At the r2SCAN+rVV10 level, Tl2PtAs2S6 in P-3 shows an energy above hull of 11 meV/atom, a cohesive energy of 3.57 eV/atom, a density of 6.10 g/cm³ and a formation energy with spin-orbit coupling of -0.321 eV/atom.
At the r2SCAN+rVV10 shifted to the HSE06 gap level, triclinic C9H16ClCuNO8 in P-1 shows a refractive index at long wavelengths of 1.59, an electronic permittivity of 2.54, a refractive index at 589 nm of 1.61, a birefringence at long wavelengths of 0.124, a birefringence at 589 nm of 0.131 and a Abbe number of 47.
At the r2SCAN+rVV10 level, cubic Cd4TeSe3 in P-43m shows a mean Bader charge (Cd) of 0.76 e, a mean Bader charge (Te) of -0.60 e and a mean Bader charge (Se) of -0.81 e.
At the r2SCAN+U+rVV10 shifted to the HSE06 gap level, triclinic (NH4)2Co[B6O7(OH)6]2·4H2O in P-1 shows a refractive index at 589 nm (at 38° from a) of 1.50, a refractive index at 589 nm (at 27° from c) of 1.56 and a refractive index at 589 nm (at 35° from b) of 1.56.